Calculated properties

Zr₅Al₃N [P6₃/mcm, hexagonal], C-on-N substitution (C_N), 1 in every 4 substituted | GAM (remark: doubtful: it includes the strain energy of another functional's geometry) | substitutional energy: 1.85 eV